Calculated properties

r²SCAN run on orthorhombic ScCoB₄ in Pbam, #55 finished: rms displacement of B along the a axis at 298 K = 0.057 Å, RMS atomic displacement (B, b axis, 298 K) = 0.057 Å, rms vibrational amplitude of boron in the c direction at 298 K = 0.067 Å
r²SCAN run on monoclinic SrCaLaBiO₆ in Pc, #7 finished: rms displacement of O along the a axis at 298 K = 0.095 Å, RMS atomic displacement (O, b axis, 298 K) = 0.094 Å, rms vibrational amplitude of oxygen in the c direction at 298 K = 0.098 Å
r²SCAN run on triclinic barium cadmium diphosphate in P1̄, #2 finished: rms displacement of P along the a axis at 298 K = 0.082 Å, RMS atomic displacement (P, b axis, 298 K) = 0.082 Å, rms vibrational amplitude of phosphorus in the c direction at 298 K = 0.081 Å, rms displacement of O along the a axis at 298 K = 0.107 Å, RMS atomic displacement (O, b axis, 298 K) = 0.106 Å, rms vibrational amplitude of oxygen in the c direction at 298 K = 0.101 Å
r²SCAN run on apatite-type barium bromide phosphate finished: rms vibrational amplitude of barium in the c direction at 298 K = 0.086 Å, rms thermal displacement of Ba atoms normal to the c axis at 298 K = 0.099 Å, rms vibrational amplitude of phosphorus in the c direction at 298 K = 0.081 Å, rms thermal displacement of P atoms normal to the c axis at 298 K = 0.083 Å, rms vibrational amplitude of oxygen in the c direction at 298 K = 0.113 Å, rms thermal displacement of O atoms normal to the c axis at 298 K = 0.121 Å
r²SCAN run on orthorhombic CrThS₃ in Pnma, #62 finished: rms displacement of S along the a axis at 298 K = 0.094 Å, RMS atomic displacement (S, b axis, 298 K) = 0.084 Å, rms vibrational amplitude of sulfur in the c direction at 298 K = 0.092 Å
r²SCAN+rVV10 run on triclinic C₂H₆MnO₆P₂ in P1̄, #2 finished: rms displacement of C along the a axis at 298 K = 0.109 Å, RMS atomic displacement (C, b axis, 298 K) = 0.132 Å, rms vibrational amplitude of carbon in the c direction at 298 K = 0.096 Å, rms displacement of P along the a axis at 298 K = 0.087 Å, RMS atomic displacement (P, b axis, 298 K) = 0.091 Å, rms vibrational amplitude of phosphorus in the c direction at 298 K = 0.088 Å
r²SCAN run on karrooite (magnesium dititanate) in Cmcm, #63 finished: rms displacement of Mg along the a axis at 298 K = 0.073 Å, RMS atomic displacement (Mg, b axis, 298 K) = 0.072 Å, rms vibrational amplitude of magnesium in the c direction at 298 K = 0.069 Å, rms displacement of Ti along the a axis at 298 K = 0.060 Å, RMS atomic displacement (Ti, b axis, 298 K) = 0.062 Å, rms vibrational amplitude of titanium in the c direction at 298 K = 0.067 Å
r²SCAN run on orthorhombic Sr₃AgF₇ in Cmcm, #63 finished: rms displacement of F along the a axis at 298 K = 0.113 Å, RMS atomic displacement (F, b axis, 298 K) = 0.154 Å, rms vibrational amplitude of fluorine in the c direction at 298 K = 0.114 Å